DFT results

Q: What does DFT-HSE06 give for BaCu2Sb2Se6(0 1 0) (space group P-1) (d_slab = 6.8 Å)?
A: The ionization potential is 5.7 eV.

Task: estimate the DFT-PBEsol result for MgSiPAs(0 1 0) (space group Cc) (d_slab = 8.3 Å).
Answer: ionization potential 5.2 eV

Task: estimate the DFT-PBEsol result for lead(II,IV) oxide(1 0 0) (space group Pbam) (d_slab = 17.0 Å).
Answer: ionization potential 6.0 eV

Task: estimate the DFT-r2SCAN result for K2MgH3F(0 0 1) (space group Immm) (d_slab = 13.3 Å).
Answer: ionization potential 3.9 eV

Q: What does HISS give for LiVF6(0 1 0) (space group C2/m) (d_slab = 10.8 Å)?
A: The ionization potential is 12.1 eV.

Q: What does DFT (LDA) give for the (010) surface of SrCuInSe3 (space group P21/m) (10.1 Å film)?
A: The ionization potential is 5.2 eV.

Q: What does DFT-r2SCAN give for ordered In0.5Ga0.5S0.5Se0.5(1 0 0) (space group Pmn2_1) (d_slab = 5.8 Å)?
A: The ionization potential is 5.5 eV.

Q: What does DFT-PBEsol give for Ag2HgSiS3Te(0 1 0) (space group Cm) (d_slab = 11.9 Å)?
A: The ionization potential is 5.6 eV.

Q: What does DFT (LDA) give for ordered CdSe0.5Te0.5(1 0 0) (space group Pmn2_1) (d_slab = 8.9 Å)?
A: The ionization potential is 5.7 eV.

Q: What does TASK give for TeSe(1 0 0) (space group P2_12_12_1) (d_slab = 9.5 Å)?
A: The ionization potential is 4.9 eV.

Q: What does DFT-HSE06 give for zinc cyanamide(1 1 0) (space group I-42d) (d_slab = 15.5 Å)?
A: The ionization potential is 6.9 eV.

Q: What does DFT-r2SCAN give for Ca4MgTe5(11-20) (space group R-3m) (d_slab = 6.6 Å)?
A: The ionization potential is 4.2 eV.